Simulation summary

formula, symmetry, case, method, average volume per atom [Å3/atom]
Heusler AlHfPd2, "Fm-3m, No. 225", pressure: 16 GPa, r²SCAN, 15